{"formula": "elementary step CF₂C(O)O* + * → CF₂* + CO₂* on Rh(100)", "xc": "r²SCAN+rVV10//rev-vdW-DF2", "remark": "not checked against measurements", "reaction energy relative to isolated adsorbed species, without coadsorbate interactions [eV]": -0.39}